We ran SevenNet-l3i5 (machine-learned potential) on Hg_Cd (site 2 of 2) in magnesium cadmium zinc selenide (Mg3Cd3Zn2Se8) (P-4) (on 1 of 6 sublattice sites) and found that its substitution energy is 0.90 eV.
We ran HSE06 on the (11-20) surface of Sc2In3N5 (R3m) (5.2 Å film) and found that its mean distance to the nearest neighbour is 2.043 Å, its distance between the film's outermost nuclei is 3.664 Å and its shortest distance between two atoms is 1.976 Å.
When Cs_Ba (site 3 of 3) in barium niobium oxide (Ba4Nb2O9) (P63/m) (on 1 of 8 sublattice sites) is calculated with HSE06, the calculated widest gap near the Fermi level is 3.913 eV, the calculated gap between filled and empty levels is 0.965 eV, the net spin moment of the cell is 1 μB and the largest spin moment on one atom is 0.331 μB.
When a film with its surfaces parallel to the (100) planes of Zr-Zn-In compound Zr2ZnIn (film thickness ca. 11 Å, Miller indices {110} in the underlying tetragonal lattice, Cd substitution at the outermost In positions) is calculated with PBEsol, the mean distance to the nearest neighbour is 2.952 Å, the height between the outermost atoms is 8.748 Å and the distance from a replaced site to the nearest atom of the rest of the film is 3.026 Å.
When S_As in In4NPAs2 (P-42m) (on 1 of 8 sublattice sites) is calculated with r2SCAN+SOC, the substitution energy is -0.91 eV.
When Ag2HgGeTe2S2 (C2) is calculated with rSCAN (remark: doubtful: it includes the strain energy of another functional's geometry), the energy of mixing from Ag2HgGeTe4 and Ag2HgGeS4 in the I-4 structure is 27.50 meV/atom.
We ran PBEsol on O substituting for N (site 1 of 3) in ZrTi7N8 (Cmmm) (1 in 16) and found that its density of states within about 0.4 eV of the Fermi level is 0.408 states/eV per atom.
When a film with its surfaces parallel to the (0001) planes of Pt-Zn compound Pt3Zn2 (roughly 11 Å in thickness, a {111} face of the cubic parent, outermost platinum substituted with rhodium) is calculated with HSE06, the work function is 5.07 eV.
We ran r2SCAN+rVV10 on Bi substituting for Ge (next to 2 S and 1 Se) in SnGeSSe (Pm) (25% Bi) and found that its lattice constant a is 4.466 Å, its lattice constant b is 3.945 Å, its lattice constant c is 11.24 Å, its mean distance from the doped site to its 3 nearest neighbours is 2.904 Å and its change in volume per atom is 2.712 %.
When Fe3CuSb4Te4 (Pm) is calculated with PBEsol (remark: not the ground state), the density is 6.213 g/cm³, the mean distance to the nearest neighbour is 2.468 Å, the lattice constant a is 5.956 Å, the lattice constant b is 4.251 Å, the lattice constant c is 12.97 Å and the β of the conventional cell is 91.30 °.
When Ir_Si (site 2 of 2) in SiO2 (C2/c) (on 1 of 18 sublattice sites) is calculated with r2SCAN (remark: doubtful: the cell isn't fully relaxed), the net spin moment of the cell is 1 μB and the largest spin moment on one atom is 0.397 μB.
When the (11-20) surface of Cd3ZnS2Te2 (P3m1) (6.4 Å film) is calculated with PBEsol+D3(BJ) (remark: doubtful: it includes the strain energy of another functional's geometry), the surface energy is 0.57 J/m2.
When the (100) surface of Hf-Pt-Pd compound HfPtPd2 (I4/mmm) (d_slab = 7.9 Å) is calculated with BEEF-vdW, the work function is 4.57 eV.
When the (100) surface of Sr-In-Al compound Sr6InAl (I4/mmm) (d_slab = 11.4 Å) is calculated with LDA (remark: doubtful: it includes the strain energy of another functional's geometry), the surface energy is 0.63 J/m2.
We ran r2SCAN on Sn5Ge8Si (Cm) and found that its lattice constant a is 7.335 Å, its lattice constant b is 4.235 Å and its lattice constant c is 24.37 Å.
We ran r2SCAN on Cl_Se (next to 2 Mn) in cesium gadolinium manganese selenide (CsGdMnSe3) (Cmcm) (on 1 of 18 sublattice sites) (remark: not the ground state) and found that its substitution energy is 0.43 eV.
We ran BEEF-vdW on the (11-20) surface of titanium nickel gallium nitride (Ti4NiGaN2) (P-6m2) (d_slab = 7.4 Å) and found that its density of states within about 0.2 eV of the Fermi level is 0.741 states/eV per atom.
We ran LDA on Ru_Al^0 in Ti-Nb-Ru-Al compound TiNb2Ru4Al (R-3m) (pure-element reservoirs, 32-atom supercell) (remark: doubtful: it includes the strain energy of another functional's geometry) and found that its formation energy is 2.59 eV.
When a two-dimensional crystal of AuHS (Aem2) (thickness of 2 layers) is calculated with vdW-DF3-opt2, the ionization energy is 4.77 eV.
We ran r2SCAN on the (10-10) surface of La-In-Sn compound La6InSn2 (P-62m) (d_slab = 15.0 Å) and found that its mean distance to the nearest neighbour is 3.253 Å, its distance between the film's outermost nuclei is 13.04 Å and its shortest distance between two atoms is 3.168 Å.
We ran OFR2 on V_Pt^0 (site 1 of 5) in platinum gold antimonide (Pt12AuSb3) (P4/mmm) (pure-element reservoirs, 32-atom supercell) (remark: doubtful: it includes the strain energy of another functional's geometry) and found that its formation energy is 0.91 eV.
We ran LDA on As_N in Na5MoNO4 (Cmcm) (on 1 of 4 sublattice sites) and found that its calculated widest gap near the Fermi level is 1.800 eV and its calculated gap between filled and empty levels is 1.800 eV.
We ran HSE06 on Sn_Ga in Sc-In-Ga compound Sc6InGa (P4/mmm) (on 1 of 4 sublattice sites) and found that its density of states within about 0.4 eV of the Fermi level is 1.185 states/eV per atom.
When Li_Nb (5-fold site) in tetragonal Nb4N3 (on 1 of 20 sublattice sites) is calculated with r2SCAN, the substitution energy is 0.05 eV.
When Ga substituting for Si (site 3 of 5) in Ge2Si5 (C2/m) (1 in 30) is calculated with PBEsol, the calculated widest gap near the Fermi level is 0.367 eV and the calculated gap between filled and empty levels is 0.000 eV.
When the Cd2SeTe (100) surface (P4/nmm) (d_slab = 6.2 Å) is calculated with r2SCAN, the mean distance to the nearest neighbour is 2.732 Å, the distance between the film's outermost nuclei is 4.421 Å and the shortest distance between two atoms is 2.606 Å.
We ran r2SCAN+rVV10 on V_Se^0 in YSeF (P4/nmm) (24-atom supercell) and found that its calculated widest gap near the Fermi level is 1.809 eV and its calculated gap between filled and empty levels is 0.000 eV.
We ran vdW-DF on the Al2BPAs2 (11-20) surface (P3m1) (d_slab = 5.6 Å) (remark: doubtful: it includes the strain energy of another functional's geometry) and found that its surface energy is 0.48 J/m2.
When the (001) surface of Ba-Pd-Sn compound BaPdSn (P213) (d_slab = 10.6 Å) is calculated with r2SCAN (remark: doubtful: it includes the strain energy of another functional's geometry), the surface energy is 0.79 J/m2.
When the (11-20) surface of Co-Cu compound Co3Cu (R-3m) (d_slab = 3.7 Å) is calculated with r2SCAN, the work function is 4.32 eV.
We ran PBEsol on the (100) surface of V-W-Mo compound V3W3Mo (P-1) (d_slab = 9.2 Å) and found that its density of states within about 0.2 eV of the Fermi level is 0.774 states/eV per atom.
When YGeS (P4/nmm) is calculated with rMS-RPBEl, the calculated band gap is 0.00 eV.